GGA-PBEsol run on Ti4AuTl3 (space group P4/mmm, tetragonal) finished: heat of formation = -0.1 eV/atom